Computed values

## monoclinic HfO2 [P21/c], Si on Hf's site next to a vacancy of O, in its lowest form at each charge
r²SCAN results
remark: not checked against measurements
lowest principal value of the elastic dipole (positive if it expands the crystal) (charge +2, Fermi level at the valence band top): -15.8 eV
middle principal value of the elastic dipole (positive if it expands the crystal) (charge +2, Fermi level at the valence band top): -5.7 eV
highest principal value of the elastic dipole (positive if it expands the crystal) (charge +2, Fermi level at the valence band top): 10.9 eV

## alpha-quartz SiO₂ [P3₂21], Cu in an interstitial position, most stable configuration of each charge state
r²SCAN results
remark: a doubtful state; not checked against measurements
lowest principal value of the elastic dipole (positive if it expands the crystal) (charge -1, Fermi level at the valence band top): -0.1 eV
middle principal value of the elastic dipole (positive if it expands the crystal) (charge -1, Fermi level at the valence band top): 11.8 eV
highest principal value of the elastic dipole (positive if it expands the crystal) (charge -1, Fermi level at the valence band top): 12.5 eV

## orthorhombic NiSi [Pnma], Ru-for-Ni substitution neighboring a Ni-site vacancy, in the lowest-energy configuration along its migration path
RPBE results
remark: a rival form or path lies close; not checked against measurements
lowest principal value of the elastic dipole (positive if it expands the crystal): -3.5 eV
middle principal value of the elastic dipole (positive if it expands the crystal): -0.2 eV
highest principal value of the elastic dipole (positive if it expands the crystal): 2.8 eV

## Mo [Im-3m], interstitial H, in the lowest form on its migration path
r²SCAN results
remark: the same calculation in PBEsol missed its lab check
lowest principal value of the elastic dipole (positive if it expands the crystal): 4.8 eV
middle principal value of the elastic dipole (positive if it expands the crystal): 5.3 eV
highest principal value of the elastic dipole (positive if it expands the crystal): 5.3 eV

## MgO [Fm-3m], Nb on Mg's site, in its lowest form at each charge
DD-r2SCAN results
remark: the supercell may bias an open shell's anisotropy; not checked against measurements
lowest principal value of the elastic dipole (positive if it expands the crystal) (charge +2, Fermi level at the valence band top): 7.8 eV
middle principal value of the elastic dipole (positive if it expands the crystal) (charge +2, Fermi level at the valence band top): 9.9 eV
highest principal value of the elastic dipole (positive if it expands the crystal) (charge +2, Fermi level at the valence band top): 9.9 eV

## 4H-SiC [P63mc], Au on Si's site, in its lowest form at each charge
DD-r2SCAN results
remark: not checked against measurements
lowest principal value of the elastic dipole (positive if it expands the crystal) (charge +1, Fermi level at the valence band top): 8.1 eV
middle principal value of the elastic dipole (positive if it expands the crystal) (charge +1, Fermi level at the valence band top): 12.3 eV
highest principal value of the elastic dipole (positive if it expands the crystal) (charge +1, Fermi level at the valence band top): 15.8 eV

## zincite (ZnO), O-site vacancy, most stable configuration of each charge state
DD-r2SCAN results
remark: not checked against measurements
lowest principal value of the elastic dipole (positive if it expands the crystal) (charge +2, Fermi level at the valence band top): 11.7 eV
middle principal value of the elastic dipole (positive if it expands the crystal) (charge +2, Fermi level at the valence band top): 15.0 eV
highest principal value of the elastic dipole (positive if it expands the crystal) (charge +2, Fermi level at the valence band top): 15.0 eV

## cassiterite (SnO₂), In-for-Sn substitution neighboring an O-site vacancy, most stable configuration of each charge state
DD-r2SCAN results
remark: not checked against measurements
lowest principal value of the elastic dipole (positive if it expands the crystal) (charge +1, Fermi level at the valence band top): -2.0 eV
middle principal value of the elastic dipole (positive if it expands the crystal) (charge +1, Fermi level at the valence band top): 8.5 eV
highest principal value of the elastic dipole (positive if it expands the crystal) (charge +1, Fermi level at the valence band top): 12.1 eV

## monoclinic ZrO₂, W-for-Zr substitution, most stable configuration of each charge state
HSE results
remark: not checked against measurements
lowest principal value of the elastic dipole (positive if it expands the crystal) (charge +2, Fermi level at the valence band top): -12.3 eV
middle principal value of the elastic dipole (positive if it expands the crystal) (charge +2, Fermi level at the valence band top): -5.6 eV
highest principal value of the elastic dipole (positive if it expands the crystal) (charge +2, Fermi level at the valence band top): -0.1 eV

## beta-Si₃N₄, Ar in an interstitial position, in the lowest-energy configuration along its migration path
HSE results
remark: not checked against measurements
lowest principal value of the elastic dipole (positive if it expands the crystal) (charge 0): -0.6 eV
middle principal value of the elastic dipole (positive if it expands the crystal) (charge 0): 12.1 eV
highest principal value of the elastic dipole (positive if it expands the crystal) (charge 0): 12.1 eV

## InGaZnO₄ [P2/m], N in an interstitial position, chemically ordered cations, lowest-energy relaxed structure in each charge state
HSE results
remark: the supercell may bias an open shell's anisotropy; not checked against measurements
lowest principal value of the elastic dipole (positive if it expands the crystal) (charge +2, Fermi level at the valence band top): 7.2 eV
middle principal value of the elastic dipole (positive if it expands the crystal) (charge +2, Fermi level at the valence band top): 18.8 eV
highest principal value of the elastic dipole (positive if it expands the crystal) (charge +2, Fermi level at the valence band top): 25.8 eV

## alpha-Al₂O₃, Si-for-Al substitution neighboring an O interstitial, most stable configuration of each charge state
HSE results
remark: not checked against measurements
lowest principal value of the elastic dipole (positive if it expands the crystal) (charge +1, Fermi level at the valence band top): 4.3 eV
middle principal value of the elastic dipole (positive if it expands the crystal) (charge +1, Fermi level at the valence band top): 10.3 eV
highest principal value of the elastic dipole (positive if it expands the crystal) (charge +1, Fermi level at the valence band top): 22.1 eV

## diamond cubic Si [Fd-3m], interstitial Ge, in the lowest form on its migration path
HSE results
remark: a rival form or path lies close; the same calculation in r2SCAN missed its lab check
lowest principal value of the elastic dipole (positive if it expands the crystal) (charge 0): 4.7 eV
middle principal value of the elastic dipole (positive if it expands the crystal) (charge 0): 7.3 eV
highest principal value of the elastic dipole (positive if it expands the crystal) (charge 0): 16.1 eV

## FeSi-type CoSi, Sb-for-Co substitution
RPBE results
remark: not checked against measurements
lowest principal value of the elastic dipole (positive if it expands the crystal): 20.9 eV
middle principal value of the elastic dipole (positive if it expands the crystal): 20.9 eV
highest principal value of the elastic dipole (positive if it expands the crystal): 25.1 eV

## wurtzite AlN [P63mc], O on N's site next to interstitial H, in its lowest form at each charge
DD-r2SCAN results
remark: not checked against measurements
lowest principal value of the elastic dipole (positive if it expands the crystal) (charge 0): 1.5 eV
middle principal value of the elastic dipole (positive if it expands the crystal) (charge 0): 1.5 eV
highest principal value of the elastic dipole (positive if it expands the crystal) (charge 0): 5.6 eV

## rhombohedral LaAlO3 [R-3c], vacancy of La next to a vacancy of O, in its lowest form at each charge
r²SCAN results
remark: rough, as the host's stress is far from linear; depends on the cell's size; not checked against measurements
lowest principal value of the elastic dipole (positive if it expands the crystal) (charge +1, Fermi level at the valence band top): -5.3 eV
middle principal value of the elastic dipole (positive if it expands the crystal) (charge +1, Fermi level at the valence band top): 1.8 eV
highest principal value of the elastic dipole (positive if it expands the crystal) (charge +1, Fermi level at the valence band top): 12.1 eV

## C-type Sc₂O₃, F-for-O substitution neighboring H in an interstitial position, most stable configuration of each charge state
r²SCAN results
remark: not checked against measurements
lowest principal value of the elastic dipole (positive if it expands the crystal) (charge 0): 3.4 eV
middle principal value of the elastic dipole (positive if it expands the crystal) (charge 0): 4.7 eV
highest principal value of the elastic dipole (positive if it expands the crystal) (charge 0): 6.1 eV

## Si2N2O [Cmc21], P on Si's site, in its lowest form at each charge
DD-r2SCAN results
remark: not checked against measurements
lowest principal value of the elastic dipole (positive if it expands the crystal) (charge -1, Fermi level at the valence band top): -3.1 eV
middle principal value of the elastic dipole (positive if it expands the crystal) (charge -1, Fermi level at the valence band top): 6.0 eV
highest principal value of the elastic dipole (positive if it expands the crystal) (charge -1, Fermi level at the valence band top): 14.8 eV

## rutile GeO₂ [P4₂/mnm], O-site vacancy neighboring an O-site vacancy, most stable configuration of each charge state
r²SCAN results
remark: not checked against measurements
lowest principal value of the elastic dipole (positive if it expands the crystal) (charge +2, Fermi level at the valence band top): -7.8 eV
middle principal value of the elastic dipole (positive if it expands the crystal) (charge +2, Fermi level at the valence band top): 2.4 eV
highest principal value of the elastic dipole (positive if it expands the crystal) (charge +2, Fermi level at the valence band top): 13.6 eV

## zinc-blende AlAs [F-43m], Co on Al's site, in its lowest form at each charge
r²SCAN results
remark: not checked against measurements
lowest principal value of the elastic dipole (positive if it expands the crystal) (charge 0): -5.4 eV
middle principal value of the elastic dipole (positive if it expands the crystal) (charge 0): -0.6 eV
highest principal value of the elastic dipole (positive if it expands the crystal) (charge 0): -0.6 eV

## C [Fd3̄m], Cu in an interstitial position, in the lowest-energy configuration along its migration path
HSE results
remark: a rival form or path lies close; the same calculation in r2SCAN missed its lab check
lowest principal value of the elastic dipole (positive if it expands the crystal) (charge 0): 21.6 eV
middle principal value of the elastic dipole (positive if it expands the crystal) (charge 0): 27.0 eV
highest principal value of the elastic dipole (positive if it expands the crystal) (charge 0): 95.5 eV

## cubic Y2O3 [Ia-3], N on O's site next to a vacancy of Y, in its lowest form at each charge
r²SCAN results
remark: the supercell may bias an open shell's anisotropy; not checked against measurements
lowest principal value of the elastic dipole (positive if it expands the crystal) (charge +1, Fermi level at the valence band top): -5.8 eV
middle principal value of the elastic dipole (positive if it expands the crystal) (charge +1, Fermi level at the valence band top): 2.2 eV
highest principal value of the elastic dipole (positive if it expands the crystal) (charge +1, Fermi level at the valence band top): 2.9 eV

## A-La₂O₃, Ga in an interstitial position, in the lowest-energy configuration along its migration path
HSE results
remark: a rival form or path lies close; not checked against measurements
lowest principal value of the elastic dipole (positive if it expands the crystal) (charge +1, Fermi level at the valence band top): 9.1 eV
middle principal value of the elastic dipole (positive if it expands the crystal) (charge +1, Fermi level at the valence band top): 9.5 eV
highest principal value of the elastic dipole (positive if it expands the crystal) (charge +1, Fermi level at the valence band top): 18.0 eV

## diamond-cubic Ge [Fd3̄m], substitutional B neighboring H in an interstitial position, most stable configuration of each charge state
DD-r2SCAN results
lowest principal value of the elastic dipole (positive if it expands the crystal) (charge 0): -6.3 eV
middle principal value of the elastic dipole (positive if it expands the crystal) (charge 0): -6.3 eV
highest principal value of the elastic dipole (positive if it expands the crystal) (charge 0): -0.9 eV

## bixbyite In2O3 [Ia-3], vacancy of O, in its lowest form at each charge
HSE results
remark: the supercell may bias an open shell's anisotropy; not checked against measurements
lowest principal value of the elastic dipole (positive if it expands the crystal) (charge +1, Fermi level at the valence band top): 2.2 eV
middle principal value of the elastic dipole (positive if it expands the crystal) (charge +1, Fermi level at the valence band top): 3.8 eV
highest principal value of the elastic dipole (positive if it expands the crystal) (charge +1, Fermi level at the valence band top): 5.5 eV

## beta-Ga2O3 [C2/m], N on O's site next to Ti on Ga's site, in its lowest form at each charge
DD-r2SCAN results
remark: the pair may not be bound; not checked against measurements
lowest principal value of the elastic dipole (positive if it expands the crystal) (charge +2, Fermi level at the valence band top): -3.3 eV
middle principal value of the elastic dipole (positive if it expands the crystal) (charge +2, Fermi level at the valence band top): 7.2 eV
highest principal value of the elastic dipole (positive if it expands the crystal) (charge +2, Fermi level at the valence band top): 12.0 eV

## BN [F-43m], vacancy of N, in its lowest form at each charge
HSE results
remark: not checked against measurements
lowest principal value of the elastic dipole (positive if it expands the crystal) (charge 0): -8.7 eV
middle principal value of the elastic dipole (positive if it expands the crystal) (charge 0): -8.7 eV
highest principal value of the elastic dipole (positive if it expands the crystal) (charge 0): 7.6 eV

## hexagonal GaN, Ru in an interstitial position, most stable configuration of each charge state
r²SCAN results
remark: not checked against measurements
lowest principal value of the elastic dipole (positive if it expands the crystal) (charge +2, Fermi level at the valence band top): 8.6 eV
middle principal value of the elastic dipole (positive if it expands the crystal) (charge +2, Fermi level at the valence band top): 22.1 eV
highest principal value of the elastic dipole (positive if it expands the crystal) (charge +2, Fermi level at the valence band top): 22.1 eV

## L12 Al3Sc [Pm-3m], P on Al's site
GGA-PBEsol results
remark: not checked against measurements
lowest principal value of the elastic dipole (positive if it expands the crystal): -3.4 eV
middle principal value of the elastic dipole (positive if it expands the crystal): -3.4 eV
highest principal value of the elastic dipole (positive if it expands the crystal): 1.3 eV